Simulation summary

crystal, space group, system, method, cell volume per atom [Å3/atom]
Pt3Ti5, "Cmmm, no. 65", -, optB88-vdW, 15.9
O1-NiO2, P-3m1, +1.5% uniaxial strain along [1-100], LDA, 8.9
Ag2CdPbTe4, I-42m, -, GGA-PBEsol, 33.6
MoZrTi6C4, "R3m, no. 160", -, r²SCAN, 13.6